Compound	Space group	Theory	Remark	Energy relative to the composition-weighted average of WO$_{3}$ and MoO$_{3}$ in their P6/mmm forms [meV per atom]
MoW$_{2}$O$_{9}$	Cmmm	PET-MAD-S 1.6 (machine-learned potential)	doubtful: the cell and its end members may not have kept one structure	4.993